DFT results

Crystal & Case & Functional & Remark & Result \\
\hline
ZnO & substitutional Pt on the Zn site, charge +1, spin 1/2, about Cs symmetry, nucleus: O with 3 Zn at 1.93 to 2.03 Å and 1 Pt at 2.03 Å, 2.03 Å from the atom with the most spin, mean of 2 alike & hybrid DFT (HSE06) & - & p-orbital spin population in the atom's PAW sphere 0.033 electrons \\
a-InGaZnO4 cooled at a rate of 3 × 10¹² K/s & O atom (bonded to 1 In and 3 Zn; 2.66 Å from the defect) at an O vacancy holding one H (charge -1; as H on metal; the missing O was bonded to 1 In, 1 Ga and 1 Zn; nearest metals In at 1.7 Å, Ga at 1.8 Å, Zn at 2.1 Å, Zn at 2.8 Å and Ga at 3.1 Å) & DFT (r2SCAN) & not checked against measurements; a learned potential made the glass; metals trap two of the electrons, and in HSE06 such forms are almost never as stable as charge +1; without the cell's charged background, about 0.2 eV higher per unit of positive charge; with the core hole its sign may differ & O 1s XPS binding energy shift (initial-state approximation) referenced to the mean of all O sites in the defect-free film -0.17 eV; initial-state ΔBE(O 1s) vs. the same atom without the defect -0.40 eV \\